Ga₂TeSe (P3̄m1), two-dimensional crystal, 1L nanosheet; PBE+D3(BJ) (remark: doubtful); conduction band minimum below the vacuum level: 4.17 eV
SrSnS2 (P21/c), (010) surface, 17.5 Å film; PBEsol; conduction band minimum below the vacuum level: 2.51 eV
Mg2SSe (P3m1), (11-20) surface, 8.3 Å film; PBE; conduction band minimum below the vacuum level: 3.32 eV
SiGe₂N₄ (P2₁/m), (010) slab, d_slab = 7.6 Å; PBEsol+D3; conduction band minimum below the vacuum level: 4.88 eV
orthorhombic barium iodide (Pnma), (001) slab, d_slab = 5.4 Å; HSE06@PBE; conduction band minimum below the vacuum level: 2.18 eV
CuAlI₄ (copper aluminum iodide) (C2/m), two-dimensional crystal, layer count 3; PBE; conduction band minimum below the vacuum level: 3.93 eV
TlGaPAs (P3m1), (11-20) surface, 6.1 Å film; PBEsol; conduction band minimum below the vacuum level: 4.74 eV
β-NaFeO2-type magnesium silicon nitride, (010) slab, d_slab = 9.7 Å; PBE; conduction band minimum below the vacuum level: 2.60 eV
Ge (germanium), (001) slab, H-passivated thin film, t = 10.0 Å; rSCAN; conduction band minimum below the vacuum level: 3.48 eV
GeSc₂SeTe₃ (Imm2), (100) slab, d_slab = 8.7 Å; rev-vdW-DF2; conduction band minimum below the vacuum level: 4.38 eV
TiCrO₄ (titanium chromium oxide) (Pmn2₁), (100) slab, d_slab = 7.3 Å; r²SCAN; conduction band minimum below the vacuum level: 5.91 eV
SnS₂ (tin(IV) sulfide), two-dimensional crystal; PBEsol+D3; conduction band minimum below the vacuum level: 5.33 eV
In₂SeS (P6₃mc), two-dimensional crystal, layer count 3; HSE06@PBE (remark: doubtful); conduction band minimum below the vacuum level: 4.79 eV
CsCNO (Pnma), (100) slab, d_slab = 7.8 Å; PBEsol; conduction band minimum below the vacuum level: 1.29 eV
SnGeSeTe (R3m), (11-20) surface, 8.4 Å film; r²SCAN+rVV10; conduction band minimum below the vacuum level: 4.04 eV
CdHgTe2 (P3m1), (11-20) surface, 9.2 Å film; AM05; conduction band minimum below the vacuum level: 3.68 eV